sapphire (Al$_{2}$O$_{3}$), C on the O site, charge -1, spin 1/2, about C2 symmetry, nucleus: Al with 1 C at 1.88 Å and 5 O at 1.88 to 2.06 Å, 1.88 Å from the atom with the most spin, mean of 2 alike; PBEsol on HSE06 geometries; ²⁷Al C$_{Q}$: -15.1 MHz; Voronoi spin population of the atom: 0.018 electrons